DFT results

According to r²SCAN+rVV10, a (112) slab of HgNaAsS₄ [I-4, no. 82] has a surface energy of 0.41 J/m2.

At the r2SCAN level, the (112) surface of Hf2AlSi2 [Immm] shows a work function of 4.29 eV.